According to DFT-PBEsol, B<sub>12</sub>GeC<sub>2</sub> in No. 8 (uniaxially strained by +1.2% along [001]) has a longest center-to-vertex distance in the Ge coordination polyhedron of 2.122 Å and an avg. transverse strain ε<sub>T</sub> of -0.275 %.
At the DFT-PBE level, NaGe<sub>2</sub>N<sub>3</sub> in No. 36 (uniaxially strained by -0.75% along [010]) shows a longest center-to-vertex distance in the Ge coordination polyhedron of 1.895 Å and an avg. transverse strain ε<sub>T</sub> of 0.185 %.
At the DFT-PBEsol level, IrNiGeSi in No. 6 ((001) plane strained biaxially by -2.25%) shows a longest center-to-vertex distance in the Ge coordination polyhedron of 2.737 Å and a lattice strain Δd/d<sub>0</sub> of the (001) planes of 2.543 %.
According to DFT-PBEsol, Sn2GeSiO8 in P2/m (-1% biaxial strain in the (001) plane) has a longest center-to-vertex distance in the Ge coordination polyhedron of 1.916 Å and a lattice strain Δd/d<sub>0</sub> of the (001) planes of 1.215 %.
At the DFT-PBE level, Ni2GeSi in Pmn21 (-1% biaxial strain in the (010) plane) shows a longest center-to-vertex distance in the Ge coordination polyhedron of 2.777 Å and a lattice strain Δd/d<sub>0</sub> of the (010) planes of 1.020 %.
According to DFT-PBEsol, Si<sub>2</sub>CGe in No. 8 ((001) plane strained biaxially by -2%) has a longest center-to-vertex distance in the Ge coordination polyhedron of 2.462 Å and a lattice strain Δd/d<sub>0</sub> of the (001) planes of 1.503 %.
At the DFT-PBE level, Li8SiGeO8 in Amm2 shows a longest center-to-vertex distance in the Ge coordination polyhedron of 1.792 Å.
According to rev-vdW-DF2, Ge<sub>4</sub>SSe<sub>3</sub> in No. 6 ((001) plane strained biaxially by -1.6%) has a longest center-to-vertex distance in the Ge coordination polyhedron of 2.609 Å and a lattice strain Δd/d<sub>0</sub> of the (001) planes of 0.540 %.
According to rev-vdW-DF2, Ge<sub>2</sub>Ga<sub>2</sub>Te<sub>5</sub> in No. 160 ((0001) plane strained biaxially by +1.5%) (remark: doubtful: the result may have an error that comes from the set-up or the analysis) has a longest center-to-vertex distance in the Ge coordination polyhedron of 3.112 Å.
According to DFT-PBE, Ge2N2O in Cmc21 (+3% biaxial strain in the (001) plane) has a longest center-to-vertex distance in the Ge coordination polyhedron of 1.879 Å and a lattice strain Δd/d<sub>0</sub> of the (001) planes of -0.768 %.
At the DFT-PBEsol level, Ge<sub>7</sub>Si<sub>9</sub> in No. 6 ((010) plane strained biaxially by +1.2%) shows a longest center-to-vertex distance in the Ge coordination polyhedron of 2.484 Å and a lattice strain Δd/d<sub>0</sub> of the (010) planes of -0.569 %.
According to DFT-PBEsol, Sn<sub>2</sub>Ge<sub>5</sub>Se<sub>7</sub> in No. 12 (uniaxially strained by -3% along [001]) has a longest center-to-vertex distance in the Ge coordination polyhedron of 2.877 Å and an avg. transverse strain ε<sub>T</sub> of 0.948 %.
At the DFT-PBE level, Y<sub>2</sub>Ru<sub>2</sub>GeSi in No. 31 (uniaxially strained by +1.5% along [100]) shows a longest center-to-vertex distance in the Ge coordination polyhedron of 2.584 Å and an avg. transverse strain ε<sub>T</sub> of -0.580 %.
According to DFT-PBEsol, TiTaGe<sub>2</sub> in No. 25 has a longest center-to-vertex distance in the Ge coordination polyhedron of 3.033 Å.
At the DFT-PBEsol level, TaHf<sub>2</sub>NbGe<sub>4</sub> in No. 47 ((001) plane strained biaxially by +2.4%) shows a longest center-to-vertex distance in the Ge coordination polyhedron of 3.128 Å and a lattice strain Δd/d<sub>0</sub> of the (001) planes of -2.301 %.
At the DFT-PBE level, Ni<sub>8</sub>GeSi<sub>7</sub> in No. 6 (uniaxially strained by +2.4% along [001]) shows a longest center-to-vertex distance in the Ge coordination polyhedron of 2.711 Å and an avg. transverse strain ε<sub>T</sub> of -0.790 %.